DFT results

indium gallium zinc oxide InGaZnO4 in P2/m, Va_Zn center, Ga and Zn ordered in rows, charge -1, spin 1/2, about Cs symmetry, nucleus: In with 6 O at 2.14 to 2.21 Å, 3.98 Å from the atom with the most spin by HSE06 (remark: this charge is never the stable one; the isotropic part lacks core polarization) => smallest-magnitude principal value of the ¹¹⁵In hyperfine tensor -13.5 MHz, A(¹¹⁵In) principal value (second largest in magnitude) -14.0 MHz, ¹¹⁵In hyperfine A-tensor eigenvalue with the largest absolute value -14.4 MHz